With r²SCAN+rVV10, we obtain for a neutral Pd vacancy in FePtPdCu (I-4m2) (32-atom cell) a density of electronic states g(E) within roughly 0.4 eV on either side of the Fermi level of 0.436 states/eV per atom, a spin polarisation of the electronic states near the Fermi level of -42.99 %, a total spin magnetic moment of the cell of 31.93 μB and a highest spin moment of any atom of 3.495 μB.
With DFT-PBEsol, we obtain for Al3AgNi2 (P4/mmm, tetragonal) a density of electronic states g(E) within roughly 0.4 eV on either side of the Fermi level of 0.330 states/eV per atom.
With r²SCAN+SOC, we obtain for a neutral Pd-on-Ti antisite defect (PdTi) (site 2 of 3) in Pd3Ti5 (P4/mmm, tetragonal) (periodic cell with 32 atoms) a density of electronic states g(E) within roughly 0.4 eV on either side of the Fermi level of 0.994 states/eV per atom.
Calculations on a neutral Zn-on-Ga antisite defect (ZnGa) (site 3 of 3) in Ga4ZnBa2Ge3 (P-4m2, tetragonal) (periodic cell with 30 atoms) with HISS yield a density of electronic states g(E) within roughly 0.4 eV on either side of the Fermi level of 0.236 states/eV per atom.
With HISS, we obtain for Sr7Ba2 (P-3m1, trigonal) a density of electronic states g(E) within roughly 0.4 eV on either side of the Fermi level of 1.296 states/eV per atom.
Calculations on Ga3AlIr4Ba8 (R3m, rhombohedral) with DFT-HSE06 yield a density of electronic states g(E) within roughly 0.4 eV on either side of the Fermi level of 0.780 states/eV per atom and a ΔH_mix relative to Ba2IrAl (R3m) and Ba2IrGa (R3m) of -0.816 meV/atom.
Calculations on Mo at the vanadium position (Mo_V) in V2ZrB2 (I4/mmm, tetragonal) (on 1 of 10 sublattice sites) with optB88-vdW yield a density of electronic states g(E) within roughly 0.4 eV on either side of the Fermi level of 0.486 states/eV per atom.
Calculations on a neutral Cu-on-Ni antisite defect (CuNi) in CuNi2Ti (P4/mmm, tetragonal) (periodic cell with 32 atoms) with r²SCAN+rVV10 yield a density of electronic states g(E) within roughly 0.4 eV on either side of the Fermi level of 0.503 states/eV per atom.
Calculations on Zr2Hf2Se5Te3 (P3m1, trigonal) with HSE06+D3(BJ) yield a density of electronic states g(E) within roughly 0.4 eV on either side of the Fermi level of 0.117 states/eV per atom.
Calculations on a neutral S vacancy (site 3 of 6) in MoReS3Se (Cm) (24-atom cell) with r²SCAN+D3(BJ) yield a density of electronic states g(E) within roughly 0.4 eV on either side of the Fermi level of 0.355 states/eV per atom.
With DFT-PBEsol, we obtain for As at the Cu position (AsCu) in L12 Cu3Au (Pm-3m, cubic) (on 1 of 24 sublattice sites) a density of electronic states g(E) within roughly 0.4 eV on either side of the Fermi level of 0.316 states/eV per atom.
With DFT-r2SCAN, we obtain for Ir at the Sn position (IrSn) in SnCu3 (P63/mmc, hexagonal) (on 1 of 6 sublattice sites) a density of electronic states g(E) within roughly 0.4 eV on either side of the Fermi level of 0.334 states/eV per atom.
With SCAN+rVV10, we obtain for a neutral native Ba interstitial (Ba_i) in CaSrBa2 (P4mm, tetragonal) (periodic cell with 32 atoms) a density of electronic states g(E) within roughly 0.4 eV on either side of the Fermi level of 1.328 states/eV per atom.
With DFT-r2SCAN, we obtain for a neutral W-on-Nb antisite defect (WNb) in W7Nb (R-3m, rhombohedral) (periodic cell with 32 atoms) a density of electronic states g(E) within roughly 0.4 eV on either side of the Fermi level of 0.384 states/eV per atom.
Calculations on a neutral missing Na atom (VNa) in Ru2SrNaO6 (Pmc21, orthorhombic) (periodic cell with 40 atoms) with DFT-HSE06 (remark: doubtful) yield a density of electronic states g(E) within roughly 0.4 eV on either side of the Fermi level of 0.097 states/eV per atom, a spin polarisation of the electronic states near the Fermi level of -99.96 % and a total spin magnetic moment of the cell of 21 μB.
With DFT-PBEsol, we obtain for Ta5Al3 (Fmmm) a density of electronic states g(E) within roughly 0.4 eV on either side of the Fermi level of 0.517 states/eV per atom.
Calculations on Au at the Pt position (AuPt) in AlPtCaSr (R3m, rhombohedral) (dopant: Au, 25%) with DFT-r2SCAN yield a density of electronic states g(E) within roughly 0.4 eV on either side of the Fermi level of 0.759 states/eV per atom.
Calculations on V2HfSr3O9 (P-3m1, trigonal) with DFT-HSE06 yield a density of electronic states g(E) within roughly 0.4 eV on either side of the Fermi level of 0.001 states/eV per atom and a highest spin moment of any atom of 0.842 μB.
Calculations on Y4FeZn3 (P4/mmm) with DFT (LDA) yield a density of electronic states g(E) within roughly 0.4 eV on either side of the Fermi level of 1.128 states/eV per atom, a spin polarisation of the electronic states near the Fermi level of -30.64 % and a highest spin moment of any atom of 1.729 μB.
Calculations on Si at the Ge position (SiGe) (site 1 of 3) in MnCu3La2Ge4 (C222, orthorhombic) (on 1 of 12 sublattice sites) with DFT-PBEsol yield a density of electronic states g(E) within roughly 0.4 eV on either side of the Fermi level of 0.435 states/eV per atom, a spin polarisation of the electronic states near the Fermi level of -12.29 %, a total spin magnetic moment of the cell of 11.16 μB and a highest spin moment of any atom of 3.337 μB.
With PBEsol+D3(BJ), we obtain for Pb at the As position (PbAs) in lautite (CuAsS) (on 1 of 16 sublattice sites) a density of electronic states g(E) within roughly 0.4 eV on either side of the Fermi level of 0.162 states/eV per atom.
With LAK, we obtain for AlAu4P10 (R3m, rhombohedral) a density of electronic states g(E) within roughly 0.4 eV on either side of the Fermi level of 0.202 states/eV per atom.
Calculations on a neutral Nb-on-vanadium antisite defect (Nb_V) in Ta2NbV2C5 (R-3m, rhombohedral) (periodic cell with 40 atoms) with r²SCAN+SOC (remark: doubtful: the cells may differ in a second way, such as a distortion that only some of them made, so their differences needn't come from the stated change) yield a density of electronic states g(E) within roughly 0.4 eV on either side of the Fermi level of 0.378 states/eV per atom.
Calculations on a neutral P-on-Zn antisite defect (PZn) in Zn3BaP3 (Pm-3n, cubic) (periodic cell with 28 atoms) with DFT-PBEsol yield a density of electronic states g(E) within roughly 0.4 eV on either side of the Fermi level of 0.148 states/eV per atom.
With r²SCAN+D3(BJ), we obtain for a neutral N interstitial (N_i) in Nb2SSe3 (P-6m2, hexagonal) (periodic cell with 36 atoms) a density of electronic states g(E) within roughly 0.4 eV on either side of the Fermi level of 0.581 states/eV per atom.
Calculations on Bi4P4TeS3 (Pm, monoclinic) with DFT-HSE06 yield a density of electronic states g(E) within roughly 0.4 eV on either side of the Fermi level of 0.052 states/eV per atom.
With DFT-r2SCAN, we obtain for Zn at the Ga position (ZnGa) in Ga4Pt5Ba2 (Fmmm, orthorhombic) (on 1 of 12 sublattice sites) a density of electronic states g(E) within roughly 0.4 eV on either side of the Fermi level of 0.360 states/eV per atom.
Calculations on Nb substituting for Zr in HfZr2TiSi8 (Amm2) (1 in 8) with HSEsol yield a density of electronic states g(E) within roughly 0.4 eV on either side of the Fermi level of 0.227 states/eV per atom.
Calculations on Ni at the Pd position (NiPd) (site 2 of 2) in PdCa2 (P31m, trigonal) (on 1 of 9 sublattice sites) with DFT-HSE06 yield a density of electronic states g(E) within roughly 0.4 eV on either side of the Fermi level of 0.431 states/eV per atom.
Calculations on RuCoNi2Si8 (Fmmm) with r²SCAN+SOC yield a density of electronic states g(E) within roughly 0.4 eV on either side of the Fermi level of 0.272 states/eV per atom.
With SOGGA, we obtain for Ni5Pt2Fe3 (P4/mmm, tetragonal) a density of electronic states g(E) within roughly 0.4 eV on either side of the Fermi level of 1.141 states/eV per atom, a spin polarisation of the electronic states near the Fermi level of -39.22 % and a highest spin moment of any atom of 2.712 μB.
Calculations on a substitutional Pb atom (Pb_V) in bcc vanadium metal (on 1 of 54 sublattice sites) with SOGGA yield a density of electronic states g(E) within roughly 0.4 eV on either side of the Fermi level of 1.509 states/eV per atom.